Calculated properties

At the GGA-PBEsol level, CsCl-type GdAg [No. 221] shows a resistivity ρ at 300 K of 23.0 μΩ-cm.